- PuCo2 (space group Fd-3m): PBEsol (remark: doubtful) ρ 14.51 g cm⁻³, average nearest-neighbour interatomic distance 2.587 Å, unit-cell edge length a 6.920 Å, average Co-site bond length (6 nearest neighbors) 2.446 Å [measured: density = 13.35 g/cm³ (Cu2Mg type, X-ray), a = 7.08 Å (cF24)]
- ordered Hg₀.₅Zn₀.₅S₀.₅Se₀.₅ (space group P6₃mc): HSE06 ρ 6.377 g cm⁻³, average nearest-neighbour interatomic distance 2.434 Å, unit-cell edge length a 4.104 Å, unit-cell edge length c 13.46 Å, average Hg-site bond length (4 nearest neighbors) 2.576 Å
- silver nickel aluminum telluride AgNi₂AlTe₄ (space group I4̄2m): r2SCAN ρ 5.984 g cm⁻³, average nearest-neighbour interatomic distance 2.533 Å, unit-cell edge length a 6.002 Å, unit-cell edge length c 11.75 Å, average Ni-site bond length (4 nearest neighbors) 2.480 Å
- CuScS2 (space group I-42d): r2SCAN ρ 3.428 g cm⁻³, average nearest-neighbour interatomic distance 2.355 Å, unit-cell edge length a 5.431 Å, unit-cell edge length c 11.34 Å, average Sc-site bond length (4 nearest neighbors) 2.455 Å
- RuMo5Cu2 (space group P-6m2): PBEsol ρ 10.21 g cm⁻³, average nearest-neighbour interatomic distance 2.662 Å, unit-cell edge length a 2.689 Å, unit-cell edge length c 18.37 Å, average Mo-site bond length (12 nearest neighbors) 2.771 Å
- SnGePb10 (space group P3m1): r2SCAN ρ 7.881 g cm⁻³, average nearest-neighbour interatomic distance 2.918 Å, unit-cell edge length a 4.824 Å, unit-cell edge length c 23.66 Å, average Pb-site bond length (4 nearest neighbors) 2.970 Å
- Bi₅As₄Te (space group Immm): r2SCAN ρ 8.607 g cm⁻³, average nearest-neighbour interatomic distance 2.933 Å, unit-cell edge length a 4.170 Å, lattice parameter b 6.074 Å, unit-cell edge length c 22.43 Å, average Bi-site bond length (6 nearest neighbors) 3.059 Å
- cesium zirconium iodide CsZrI₃ (space group P6₃/mmc): PBEsol ρ 5.295 g cm⁻³, average nearest-neighbour interatomic distance 3.136 Å, unit-cell edge length a 8.449 Å, unit-cell edge length c 6.137 Å, average Zr-site bond length (8 nearest neighbors) 2.981 Å
- ordered In₀.₈₇₅Al₀.₁₂₅Sb (space group Pmm2), [001] axis strained uniaxially by -1.5%: r2SCAN ρ 6.883 g cm⁻³
- C8H8BrNTe2 (space group P21): rVV10 ρ 2.897 g cm⁻³, average nearest-neighbour interatomic distance 1.287 Å, unit-cell edge length a 3.841 Å, lattice parameter b 9.928 Å, unit-cell edge length c 13.76 Å, lattice angle β of the conventional cell 97.97 deg
- VW3O8 (space group Pmmm): r2SCAN ρ 9.314 g cm⁻³, average nearest-neighbour interatomic distance 1.958 Å, unit-cell edge length a 5.495 Å, lattice parameter b 6.856 Å, unit-cell edge length c 6.914 Å
- chromium titanium tantalum nitride Cr₂TiTaN₄ (space group Cm): PBEsol ρ 8.760 g cm⁻³, average nearest-neighbour interatomic distance 2.052 Å, unit-cell edge length a 19.33 Å, lattice parameter b 2.985 Å, unit-cell edge length c 5.133 Å, lattice angle β of the conventional cell 95.36 deg
- zirconium indium germanide Zr₂InGe (space group P4/mmm): PBEsol ρ 7.773 g cm⁻³, average nearest-neighbour interatomic distance 2.933 Å, unit-cell edge length a 3.093 Å, unit-cell edge length c 8.261 Å, average Zr-site bond length (12 nearest neighbors) 3.038 Å
- In₄BN₂As₃ (space group R3m): r2SCAN ρ 5.970 g cm⁻³, average nearest-neighbour interatomic distance 2.180 Å, unit-cell edge length a 3.802 Å, unit-cell edge length c 48.18 Å, average distance from the N site to its first coordination shell 2.096 Å
- MgLi₂SiS₄ (space group I4̄2m): PBEsol ρ 2.048 g cm⁻³, average nearest-neighbour interatomic distance 2.242 Å, unit-cell edge length a 5.373 Å, average Si-site bond length (4 nearest neighbors) 2.137 Å
- NaCl-type ZnS, R3̄m starting geometry: r2SCAN ρ 4.985 g cm⁻³, average nearest-neighbour interatomic distance 2.532 Å, unit-cell edge length a 5.064 Å, shortest distance between zinc and a neighbouring atom 2.532 Å [measured: ZnS (phase not stated): density = 3980 kg/m³ (298 K)]
- rubidium indium gallium iodide RbIn₂GaI₄ (space group P2/m): PBEsol ρ 4.605 g cm⁻³, average nearest-neighbour interatomic distance 3.382 Å, unit-cell edge length a 8.374 Å, lattice parameter b 4.830 Å, unit-cell edge length c 8.428 Å, lattice angle β of the conventional cell 109.3 deg
- ordered Ba₀.₅Sr₀.₅ZrO₃ (space group Amm2): PBEsol ρ 5.808 g cm⁻³, average nearest-neighbour interatomic distance 2.208 Å, unit-cell edge length a 8.309 Å, lattice parameter b 5.878 Å, unit-cell edge length c 5.894 Å, average distance from the Sr site to its first coordination shell 2.695 Å
- BeCaO2 (space group I-42d): HSE06 ρ 3.313 g cm⁻³, average nearest-neighbour interatomic distance 1.827 Å, unit-cell edge length a 5.013 Å, unit-cell edge length c 6.468 Å, average Ca-site bond length (4 nearest neighbors) 2.308 Å
- barium yttrium titanium oxide BaYTi₂O₆ (space group P4/mmm): r2SCAN ρ 5.719 g cm⁻³, average nearest-neighbour interatomic distance 2.102 Å, unit-cell edge length a 3.940 Å, unit-cell edge length c 7.817 Å, average Y-site bond length (12 nearest neighbors) 2.685 Å
- CaAuIn₃ intermetallic (space group I4mm): r2SCAN ρ 7.654 g cm⁻³, average nearest-neighbour interatomic distance 2.862 Å, unit-cell edge length a 4.442 Å, unit-cell edge length c 12.79 Å, average distance from the In site to its first coordination shell 2.995 Å
- Ru₇Al₂ intermetallic (space group P3̄m1): PBEsol ρ 10.36 g cm⁻³, average nearest-neighbour interatomic distance 2.528 Å, unit-cell edge length a 4.253 Å, unit-cell edge length c 7.796 Å, average distance from the Ru site to its first coordination shell 2.698 Å
- PrScSb (space group I4/mmm): PBEsol ρ 6.401 g cm⁻³, average nearest-neighbour interatomic distance 3.086 Å, unit-cell edge length a 4.401 Å, average Pr-site bond length (5 nearest neighbors) 3.234 Å
- magnesium zinc sulfide MgZn₂S₃ (space group C222₁): PBEsol ρ 3.426 g cm⁻³, average nearest-neighbour interatomic distance 2.345 Å, unit-cell edge length a 5.465 Å, lattice parameter b 16.34 Å, unit-cell edge length c 5.455 Å
- barium gallium oxide Ba₃GaO (space group Pm3̄m): r2SCAN ρ 5.172 g cm⁻³, average nearest-neighbour interatomic distance 2.938 Å, unit-cell edge length a 5.426 Å, average Ga-site bond length (12 nearest neighbors) 3.837 Å
- cesium rubidium nickel carbide CsRbNiC₂ (space group P6̄m2): HSE06 ρ 3.846 g cm⁻³, average nearest-neighbour interatomic distance 2.160 Å, unit-cell edge length a 5.512 Å, unit-cell edge length c 4.940 Å, average Ni-site bond length (2 nearest neighbors) 1.836 Å
- barium thallium niobium oxide Ba₂TlNbO₆ (space group Fm3̄m): HSE06 ρ 7.488 g cm⁻³, average nearest-neighbour interatomic distance 2.199 Å, unit-cell edge length a 8.399 Å, shortest distance between thallium and a neighbouring atom 2.226 Å
- Cu₆AlSn intermetallic (space group P6̄m2): r2SCAN ρ 8.380 g cm⁻³, average nearest-neighbour interatomic distance 2.580 Å, unit-cell edge length a 5.314 Å, unit-cell edge length c 4.270 Å, average Al-site bond length (12 nearest neighbors) 2.644 Å
- Cd₂NiC₁₀N₄O₈H₁₄Cl₄ (space group P1̄): HSE06 ρ 2.248 g cm⁻³, average nearest-neighbour interatomic distance 1.311 Å, unit-cell edge length a 6.651 Å, lattice parameter b 8.248 Å, unit-cell edge length c 10.60 Å, average Ni-site bond length (4 nearest neighbors) 2.062 Å
- sodium copper oxide Na₂Cu₃O₄ (space group Immm): r2SCAN ρ 5.047 g cm⁻³, average nearest-neighbour interatomic distance 2.033 Å, unit-cell edge length a 2.927 Å, lattice parameter b 5.337 Å, unit-cell edge length c 12.66 Å, average Cu-site bond length (4 nearest neighbors) 1.961 Å
- Ba₄Ge₃O₁₀ (space group I4/mmm): r2SCAN ρ 6.868 g cm⁻³, average nearest-neighbour interatomic distance 2.128 Å, unit-cell edge length a 3.948 Å, unit-cell edge length c 28.77 Å, average Ge-site bond length (6 nearest neighbors) 1.958 Å
- ordered LaAl₀.₅In₀.₅O₃ (space group R3̄): r2SCAN ρ 6.876 g cm⁻³, average nearest-neighbour interatomic distance 2.033 Å, unit-cell edge length a 5.649 Å, unit-cell edge length c 13.52 Å, average In-site bond length (6 nearest neighbors) 2.145 Å